First-principles data

When a Fe–O defect pair (Fe<sub>Ga</sub>–O<sub>N</sub>) in wurtzite gallium(III) nitride in P6<sub>3</sub>mc (charge 0, spin 2, about Cs symmetry, nucleus: Fe with 3 N at 1.98 to 2.07 Å and 1 O at 2.20 Å, part of the defect and with the most spin) is calculated with DD-PBE0 on HSE06 geometries (remark: transition-metal guests' couplings missed their lab check; the orbital term is left out, and may be large), the isotropic ⁵⁷Fe hyperfine coupling a is -10.5 MHz and the axial ⁵⁷Fe hyperfine coupling b (A∥ = a + 2b) is 5.66 MHz.
We ran r2SCAN on a N–Cu defect pair (N<sub>O</sub>–Cu<sub>i</sub>) in monoclinic hafnium dioxide (net charge +2, at the O lattice position having 3 Hf atoms 2.04 to 2.14 Å away) and found that its Bader charge of O (one atom 2.9 Å from the defect's centre) is -1.36 e, its Bader charge of O (one atom 3.0 Å from the defect's centre, the lower in value of 2 sorts there) is -1.36 e, its Bader charge of O (one atom 3.0 Å from the defect's centre, the higher in value of 2 sorts there) is -1.29 e, its Bader charge of O (one atom 3.1 Å from the defect's centre) is -1.30 e, its Bader charge of Hf (one atom 3.2 Å from the defect's centre) is 2.61 e and its Bader charge of Hf (one atom 3.7 Å from the defect's centre) is 2.67 e.
When originally bare NbN(100) in which 5.2 N per nm² were replaced by 3 Cl apiece (cell area 0.78 nm²) is calculated with r²SCAN+rVV10 (remark: a rebuilt layer, which a real surface needn't reach; the slab may be too thin), the number of broken back bonds in the cell is 4.
We ran r²SCAN-D4/SMD//B3LYP-D4 on the aqueous oxidation of the Si-Si bond of SiF3-SiH2PH2 (a cluster model of phosphorus-doped silicon) by H2O2 (3 more waters included explicitly, 1 mol dm⁻³ etchant, oxidation proceeds stepwise) (remark: this method missed its lab check; in ωB97M-V/SMD it lies below a neighboring minimum, so is no barrier from that side) and found that its Gibbs energy of the second transition state relative to the separated reactants (H transfer, 25 °C) is 15.7 kJ/mol.
When gaseous Ni(CH3CH2O)Cp is calculated with ωB97M-V//ωB97X-D3(BJ), the ground-state spin multiplicity is 3.
We ran HSE06 on interstitial O near the interface of HfO2/SiO2 on Si(110) (0.9 Å into the amorphous SiO2 from interface 3, the second interface of SiO2 with HfO2, bonded to 1 Hf + 1 O + 1 Si at charge 0, bonded to 1 Hf + 1 Si at charge -2, Fermi level at the VBM of Si, against O2 molecules) (remark: one site in one model; not checked against measurements) and found that its formation energy (charge 0) is 1.60 eV.
We ran r2SCAN on a B–vacancy defect pair (B<sub>Ge</sub>–V<sub>Ge</sub>) in diamond-cubic germanium (net magnetization 1 μB (q = -2), 0 μB (q = -3)) (remark: the pair isn't bound at some charges; less sure for a partly filled level; depends on the cell's size; one charge would lose its carrier to a band; such barriers missed their lab check, and real ones can be far lower) and found that its classical capture barrier from the configuration-coordinate curves (electron capture at charge -2) is 0.05 eV, its Marcus capture barrier (electron capture at charge -2) is 0.05 eV and its Marcus capture barrier (hole capture at charge -3) is 1.23 eV.
We ran ωB97M-V//r²SCAN+rVV10 on the ligand transfer F* + Ga(NMe2)3 → NMe2* + GaF(NMe2)2, which hands NMe2 to a top Al atom (originally bonded to 2 O and 2 F) on amorphous Al<sub>2</sub>O<sub>3</sub> (7.2 F nm⁻²) (cell area 1.11 nm²) (remark: r2SCAN+rVV10 missed its lab check on barriers; a higher saddle may lie on the way; one patch of a glass that a learned potential made; the surface is metastable, as it has a lower form) and found that its activation barrier (from the adsorbed state) is 1.09 eV, its transition-state energy (relative to the separated reactants) is -1.12 eV, its reverse barrier (from the adsorbed products) is 0.17 eV and its overall barrier (largest rise from any state to a later one, desorption included) is 2.44 eV.
When the first intermediate of H<sub>2</sub>O<sub>2</sub>-mediated aqueous oxidation of the Ge-Si bond in Ge(SiH<sub>3</sub>)<sub>2</sub>(OH)-SiH<sub>3</sub>, a cluster representing SiGe (3 further explicit waters, etchant at 1 mol/L, multistep oxidation; at this point: with the bond whole) is calculated with ωB97M-V/SMD//B3LYP-D4, the Ge-Si Wiberg bond order (bond to the leaving group) is 0.89, the intrinsic atomic orbital charge on the central Ge is 0.22 e and the intrinsic atomic orbital charge on the leaving Si is 0.61 e.
We ran HSE06 on r²SCAN geometries on MgZnO<sub>2</sub> (Pmc21) with 6.25% of the Zn sites occupied by Mo (1.3×10²¹ cm⁻³) (ordered alloy, periodic array of neutral dopants, at the undoped r2SCAN lattice, site symmetry 1, no spin-orbit coupling) (remark: not checked against measurements; another form is close in energy, and other methods may prefer it) and found that its computed mean energy of the lowest majority-spin impurity band in the gap (above the valence band edge) is 2.22 eV, its computed bottom of the lowest majority-spin impurity band in the gap (above the valence band edge) is 2.13 eV, its computed top of the lowest majority-spin impurity band in the gap (above the valence band edge) is 2.31 eV, its filling of the lowest majority-spin impurity band in the gap is 100 %, its share on Mo of the lowest majority-spin impurity band in the gap is 80 % and its share on Mo's neighbors of the lowest majority-spin impurity band in the gap is 15 %.
When Y-O bond breaking by H<sub>2</sub>O<sub>2</sub>(aq), without O-O scission, in Y<sub>2</sub>O<sub>3</sub> modeled as an YF<sub>2</sub>(H<sub>2</sub>O)-OY(OH)<sub>2</sub>(H<sub>2</sub>O) cluster (3 additional explicit H₂O, etchant at 1 mol L⁻¹, path starting with binding of the new group at the metal center) is calculated with LC-ωPBE-D3(BJ)/SMD//B3LYP-D4 (remark: this method missed its lab check; the metal has fewer neighbors than in many solids, so may react far more easily than its film; the metal may hold too few waters; ωB97M-V's barriers on metals are below measured ones; forms with a further bridge, which can be much lower, were left out), the log10 of the Eyring rate per bond in s⁻¹ (25 °C, 1 mol/L of etchant) is 5.6.
We ran PBEsol ΔSCF on r²SCAN+rVV10 geometries on a C atom (in C5HF6O2; bonded to 3 F and C; one of 2 alike) of reacted hexafluoroacetylacetone (enol) (split into C5HF6O2 (on Mg) and H (on O)) on clean (100)-oriented MgO surface (surface coverage 0.71 nm⁻²) (remark: its lab check passed, but had no case like this; other products may be lower; less sure, as electrons probably drifted into a level that the hole pulls down) and found that its core-level C 1s binding energy (from the vacuum level of the adsorbate-free surface, calibrated to one measured line) is 296.93 eV.
We ran rev-vdW-DF2 on the reaction Ir(EtCp)(chd)* → Ir(cyclo[C(CHCH3)CHCHCHCH])(chd)* + H* on Ir(211) precovered with 7.7 O per nm² (1.82 nm² cell, chd: 1,3-cyclohexadiene) (remark: DFT didn't follow the whole path) and found that its zero-point correction to the forward barrier is -0.06 eV.
When the gas-phase dissociative electron attachment e⁻ + WCl5(NEt2) → WCl5⁻ + NEt2 is calculated with B2GP-PLYP-D3(BJ)//ωB97X-D3(BJ) (remark: not checked against measurements), the thermochemical threshold energy at 0 K is -0.69 eV.
When the etch step Br2(g) → Br (on 1 O) + Br (on 1 Sn) (Br2 breaking its Br-Br bond) on bare (110)-oriented rutile SnO<sub>2</sub> surface (in-plane cell area of 1.29 nm²) is calculated with transition-state theory on r²SCAN+rVV10 (remark: not checked against measurements; may be too low, as electrons may enter the slab's coarsely sampled conduction band; sensitive to the slab's thickness), the log10 of the rate constant of crossing the barrier in s⁻¹ (from the adsorbed state, 25 °C) is 7.1, the log10 of the rate constant of crossing the barrier in s⁻¹ (from the adsorbed state, 250 °C) is 9.3 and the log10 of the rate constant of crossing the barrier in s⁻¹ (from the adsorbed state, 600 °C) is 10.5.
When the gas-phase protolysis MnCp2 + PH3 → Mn(PH2)Cp + CpH is calculated with ωB97M-V//ωB97X-D3(BJ) (remark: this method missed its lab check on transition metals' reaction enthalpies; a ground state's spin is unsure), the reaction enthalpy at 298 K is 68.4 kJ/mol, the Gibbs energy of reaction at 100 °C and 1 bar is 54.8 kJ/mol, the Gibbs energy of reaction at 200 °C and 1 bar is 50.9 kJ/mol, the Gibbs energy of reaction at 300 °C and 1 bar is 46.9 kJ/mol and the Gibbs energy of reaction at 400 °C and 1 bar is 42.9 kJ/mol.
When an O atom (bonded to 3 In and 1 Ga; 2.86 Å from the defect) at an O vacancy holding one H (charge -1; as H on metal; the missing O was bonded to 2 In and 2 Ga; nearest metals Ga at 1.9 Å, In at 2.1 Å, In at 2.2 Å, Ga at 2.3 Å and Ga at 3.6 Å) in amorphous In-Ga-O with In:Ga = 1:1 is calculated with r2SCAN (remark: not checked against measurements; a learned potential made the glass; metals trap two of the electrons, and in HSE06 such forms are almost never as stable as charge +1; without the cell's charged background, about 0.2 eV higher per unit of positive charge; with the core hole its sign may differ), the initial-state O 1s binding-energy shift (relative to its element's mean in the defect-free film) is -0.25 eV and the initial-state O 1s binding-energy shift (relative to the same atom without the defect) is 0.21 eV.
We ran transition-state theory on r²SCAN+rVV10 on the reaction Si-H* + W(NtBu)2(NMe2)2 → Si-NMe2* + WH(NtBu)2(NMe2) (ligand's swap with surface hydrogen) on H-terminated Si(100)-(2×1) with one H per dimer atom (simulation cell of area 1.18 nm²) (remark: not checked against measurements) and found that its log10 of the rate constant of crossing the barrier in s⁻¹ (from the adsorbed state, 100 °C) is -1.1, its log10 of the rate constant of crossing the barrier in s⁻¹ (from the adsorbed state, 200 °C) is 1.6, its log10 of the rate constant of crossing the barrier in s⁻¹ (from the adsorbed state, 300 °C) is 3.5 and its log10 of the rate constant of crossing the barrier in s⁻¹ (from the adsorbed state, 400 °C) is 4.7.
We ran HSE06 on r²SCAN geometries on an In atom (bonded to 5 O; to 6 O without the defect; 2.46 Å from the defect) at an O vacancy (charge +2; the missing O was bonded to 4 In; nearest metals In at 2.3 Å, In at 2.4 Å, In at 2.5 Å, In at 2.6 Å and Ga at 3.5 Å) in amorphous In-Ga-Zn-O (In:Ga:Zn = 3:1:2) (remark: such values missed their lab check, which had only other elements; a learned potential made the glass; the sign means little, as η is near 1) and found that its quadrupole coupling C_Q of ¹¹⁵In is -133 MHz.
We ran transition-state theory on r²SCAN+rVV10 on a single Au adatom on Ag(111) under 3% of biaxial compression (remark: not checked against measurements; only a scale, as the barrier is under 3 kT) and found that its rate per path of hopping in the easiest direction (25 °C) is 1.4e+11 s⁻¹, its rate per path of hopping in the easiest direction (100 °C) is 2.1e+11 s⁻¹, its rate per path of hopping in the easiest direction (250 °C) is 3.4e+11 s⁻¹ and its rate per path of hopping in the easiest direction (400 °C) is 4.4e+11 s⁻¹.
When a surface Ta atom (bonded to H and 10 Ta; level with the adsorbate-free surface's top heavy atom; one of 2 alike) beside the adsorbed product of the step N2H4 → NHNH2* + H* (N2H4 dissociates at a bond to H) on pristine Ta(110) (surface coverage 0.81 nm⁻²) is calculated with PBEsol ΔSCF on r²SCAN+rVV10 geometries (remark: the product may have lower forms), the core-level Ta 4f7/2 binding energy (from the Fermi level, calibrated to one measured line) is 21.98 eV and the core-level Ta 4f7/2 binding-energy shift (relative to the substrate's own line) is 0.42 eV.
When gaseous Hthd (name: 2,2,6,6-tetramethyl-3,5-heptanedione (enol)) is calculated with binary-encounter-Bethe (BEB) theory on G0W0 levels//ωB97X-D3(BJ) (remark: this method missed its lab check), the peak total electron-impact ionization cross section is 32.8 Å².
We ran transition-state theory on HSE06-D3(BJ)//r²SCAN+rVV10 with a CCSD(T) cluster correction on the etch step (*N)2(*NH)SiH + HF(g) + H2O(g) → (*N)(*NH)SiHF + *NH + H2O(g) (HF breaking the Si-N back bond (to *N), with H2O as the proton's relay) on β-phase Si<sub>3</sub>N<sub>4</sub>(0001) with 6.0 Si-H and 6.0 NH per square nanometre (in-plane cell area of 1.50 nm²) (remark: r2SCAN+rVV10 missed its lab check on barriers) and found that its log10 of the rate constant of crossing the barrier in s⁻¹ (from the adsorbed state, 25 °C) is -5.1, its log10 of the rate constant of crossing the barrier in s⁻¹ (from the adsorbed state, 250 °C) is 2.4 and its log10 of the rate constant of crossing the barrier in s⁻¹ (from the adsorbed state, 600 °C) is 6.4.
When the (20-25)[1-210] symmetrical tilt boundary in hexagonal close-packed hafnium is calculated with PBEsol + spin-orbit coupling + Landauer transport (remark: the same calculation in r2SCAN missed its lab check; a lower structure may exist), the specific resistance is 1.83 fΩ m², the mean electron reflection probability is 50.7 % and the Landauer conductance per area is 0.2777 ×10¹⁵ S/m².